Simulation summary

optB88-vdW run on WSTe in P63mc finished: volume = 22 Å³/atom